{"formula": "monoclinic SnGe2O6", "sg": "C2", "xc": "PBEsol", "calculated band gap [eV]": 2.57}
{"formula": "trigonal NbZr2Sr3O9", "sg": "P-3m1", "case": "+0.75% uniaxial strain along [11-20]", "xc": "PET-OMat-S (machine-learned potential)", "energy relative to the unstrained cell [meV/atom]": 0.415, "uniaxial stress, positive in tension [GPa]": 1.290}
{"formula": "tetragonal Sn2Sc2Ca", "sg": "P4mm", "case": "at 4 GPa", "xc": "MS2", "remark": "doubtful: the gap is so narrow that the bands may be crossed or inverted", "calculated smallest direct gap [eV]": 0.257}
{"formula": "CaTi4S8", "sg": "R-3m", "xc": "MACE-MPA-0 (machine-learned potential)", "volume [Å³/atom]": 21.2}
{"formula": "orthorhombic ordered InSe0.125S0.125Te0.75", "sg": "Cmm2", "xc": "PBE", "volume [Å³/atom]": 32.6}
{"formula": "tetragonal SnPbSeTe", "sg": "P4/mmm", "case": "+2% uniaxial strain along [110]", "xc": "LDA", "volume [Å³/atom]": 29.7}
{"formula": "tetragonal ordered Sn0.5Ge0.5N", "sg": "I-42d", "case": "at 9 GPa", "xc": "PBE", "change in volume [%]": -8.109}
{"formula": "hexagonal molybdenum diboride", "sg": "P6_3/mmc", "case": "at 8 GPa", "xc": "PBEsol", "lattice constant a [Å]": 2.972, "lattice constant c [Å]": 13.78, "density [g/cm³]": 7.405, "mean distance to the nearest neighbour [Å]": 1.914, "shortest distance from B to its first shell of neighbours [Å]": 1.716, "longest distance from B to its first shell of neighbours [Å]": 1.830, "experimental value": "MoB2 (hexagonal, P6/mmm) at ambient pressure: density 7.8 g/cm³"}